First-principles data

Crystal & System & Functional & Remark & net Bader charge of Ni [e] & Total magnetic moment [μB] \\
\hline
extra Ni atom in organosilicate glass (SiCOH), CH2 bridge fraction 25% & charge +2, mean over cells' lowest sites & DFT-r2SCAN & the glass is a bond-switching model & 1.33 & 2 \\